At the r²SCAN level, GaN [P6_3mc] (wurtzite structure, in shear on (0001) along [1-100], other stresses relaxed) shows a Ga-N bond length (most elongated bond of this type) under a shear strain of 35% of 2.123 Å, a Ga-N bond length (most elongated bond of this type) under a shear strain of 35.9% of 2.149 Å and a Ga-N bond length (most elongated bond of this type) under a shear strain of 36.8% of 2.205 Å.